Calculated properties

Calculations on antipolar orthorhombic HfO2 (Pbca) with 3.12% of the cations replaced by Sc and 1.56% of the anions by F (zero stress, one Hf31ScO63F special quasirandom structure (SQS)) with r2SCAN+rVV10 (remark: not checked against measurements) yield a short lattice constant of the pseudocubic cell of 4.991 Å, a median of the three pseudocubic lattice parameters of 5.051 Å and a length of the longest pseudocubic cell edge of 5.218 Å.
With r2SCAN + Boltzmann transport with a constant relaxation time, we obtain for Heusler Pd2ScAl (r²SCAN geometry) (remark: this method missed its lab check on Hall coefficients for a constant mean free path; the lattice has imaginary phonons at 295 K in one or more functionals) an initial slope dρ_H/dB of the ordinary Hall resistivity at 295 K (negative if electron-like) of 0.637 ×10⁻¹⁰ m³/C.